Calculated properties

| Formula | Symmetry | System | Functional | Result |
|---|---|---|---|---|
| Ho₅Pt₂Te₂ | Cmcm, #63 | temperature: 300 | r²SCAN | share of the heat-carrying phonons' scattering that is by four-phonon collisions in r2SCAN at 300 K 13 %; free path beyond which half of the heat is carried at 300 K by the Boltzmann equation in r2SCAN 2.2 nm |
| Cu₃AsSe₂S₂ | Pmn2₁, #31 | temperature: 300 | r²SCAN | share of the heat-carrying phonons' scattering that is by four-phonon collisions in r2SCAN at 300 K 10.5 %; free path beyond which half of the heat is carried at 300 K by the Boltzmann equation in r2SCAN 129.0 nm |
| cubic Hf3N4 | I-43d | - | r²SCAN | share of the heat-carrying phonons' scattering that is by four-phonon collisions in r2SCAN at 300 K 4.84 % |